First-principles data

crystal  space group  system  functional  remark  result
BiSc4Sb2  I-42d  v_Bi⁰, 28-atom supercell, referenced to the pure elements  HSE  doubtful: it includes the strain energy of another functional's geometry  ΔE_f 3.3 eV
Ti3ZrGe2(100)  I4mm  t_film = 7.4 Å  BEEF-vdW  -  E_vac − E_F 3.9 eV